Computed values

1. CsMgSbTe3 (space group Cmc21): r²SCAN+rVV10 energy spacing of the two uppermost valence bands 0.19 eV